According to HSE, a film, in (100) orientation, of Co<sub>2</sub>N (about 8 Å thick, with Ir for the outermost Co) has a DOS near E<sub>F</sub> (about ±0.2 eV) of 0.369 states/eV per atom.

According to GGA-PBEsol, the (100) facet of Sc<sub>3</sub>CAs (#63) (7.1 Å film) has a DOS near E<sub>F</sub> (about ±0.2 eV) of 0.895 states/eV per atom.

At the v2-sregTM level, a film, in (110) orientation, of GaNiSc<sub>2</sub> (about 9 Å thick (on the ordered crystal's own axes), with Pd for the outermost Ni) shows a DOS near E<sub>F</sub> (about ±0.2 eV) of 0.753 states/eV per atom.

At the HSE12 level, the (0001) facet of hexagonal close-packed Sn (5.3 Å film) shows a DOS near E<sub>F</sub> (about ±0.2 eV) of 0.345 states/eV per atom.

According to GGA-PBEsol, Mn<sub>2</sub>B (#140) has a DOS near E<sub>F</sub> (about ±0.2 eV) of 0.803 states/eV per atom.

According to MS-PBEl, the (100) facet of AgTa<sub>8</sub> (#139) (9.6 Å film) has a DOS near E<sub>F</sub> (about ±0.2 eV) of 1.026 states/eV per atom.

At the HSE level, the (100) facet of Ga<sub>3</sub>PtSr (#107) (6.5 Å film) (remark: doubtful) shows a DOS near E<sub>F</sub> (about ±0.2 eV) of 0.342 states/eV per atom.

According to GGA-PBEsol, the (001) facet of Ta<sub>2</sub>Hf<sub>2</sub>C<sub>3</sub> (#12) (10.6 Å film) has a DOS near E<sub>F</sub> (about ±0.2 eV) of 0.520 states/eV per atom.

According to vdW-DF3-opt2, a film, in (111) orientation, of TaH<sub>2</sub> (about 10 Å thick, with O for the outermost H) has a DOS near E<sub>F</sub> (about ±0.2 eV) of 0.428 states/eV per atom.

According to SCAN+rVV10, a (100) film of SrMgAg (about 9 Å thick (on the ordered crystal's own axes), with Hg for the outermost Ag) (remark: doubtful) has a DOS near E<sub>F</sub> (about ±0.2 eV) of 0.772 states/eV per atom.

At the r²SCAN+rVV10 level, Ni<sub>2</sub>Ti<sub>4</sub>P<sub>3</sub> (#38) shows a DOS near E<sub>F</sub> (about ±0.2 eV) of 0.509 states/eV per atom.

At the GGA-PBEsol level, the (001) facet of Cu<sub>6</sub>Au<sub>5</sub>Pt (#71) (17.7 Å film) shows a DOS near E<sub>F</sub> (about ±0.2 eV) of 0.273 states/eV per atom.

At the r²SCAN level, the (10-10) facet of Al<sub>3</sub>Ga<sub>2</sub>CuY<sub>3</sub> (#189) (6.0 Å film) shows a DOS near E<sub>F</sub> (about ±0.2 eV) of 0.775 states/eV per atom.

At the GGA-PBEsol level, the (11-20) facet of PtRu<sub>5</sub> (#187) (5.4 Å film) shows a DOS near E<sub>F</sub> (about ±0.2 eV) of 1.445 states/eV per atom.

According to SG4, Y<sub>4</sub>SiGeS<sub>2</sub> (#119) has a DOS near E<sub>F</sub> (about ±0.2 eV) of 0.218 states/eV per atom.

At the r²SCAN+SOC level, the (11-20) facet of Sn<sub>2</sub>Pd<sub>4</sub>ScY (#166) (4.6 Å film) (remark: doubtful) shows a DOS near E<sub>F</sub> (about ±0.2 eV) of 0.444 states/eV per atom.

At the GGA-PBEsol level, the (010) surface of MgPt2Si2 (C2/m) (6.8 Å film) shows a DOS near E<sub>F</sub> (about ±0.2 eV) of 0.463 states/eV per atom.

According to HSE, the (001) surface of SrPdP (P213) (6.4 Å film) has a DOS near E<sub>F</sub> (about ±0.2 eV) of 0.338 states/eV per atom.

At the HSE level, the (001) surface of Ti2In (Cmcm) (12.0 Å film) shows a DOS near E<sub>F</sub> (about ±0.2 eV) of 0.874 states/eV per atom.

According to BEEF-vdW, the (100) facet of SnCuNi<sub>4</sub> (#12) (11.5 Å film) has a DOS near E<sub>F</sub> (about ±0.2 eV) of 1.079 states/eV per atom.

According to optB88-vdW, the (10-10) facet of Pt<sub>2</sub>RhMg<sub>3</sub> (#164) (11.4 Å film) has a DOS near E<sub>F</sub> (about ±0.2 eV) of 0.400 states/eV per atom.

According to r²SCAN, the (110) facet of In<sub>2</sub>Te (#12) (12.4 Å film) has a DOS near E<sub>F</sub> (about ±0.2 eV) of 0.312 states/eV per atom.

At the MS-PBEl level, the (110) facet of AlIn<sub>4</sub>Mg<sub>5</sub> (#123) (6.8 Å film) shows a DOS near E<sub>F</sub> (about ±0.2 eV) of 0.482 states/eV per atom.

At the GGA-PBEsol level, the (110) surface of HfTaW2Si2 (Fmm2) (8.7 Å film) shows a DOS near E<sub>F</sub> (about ±0.2 eV) of 0.811 states/eV per atom.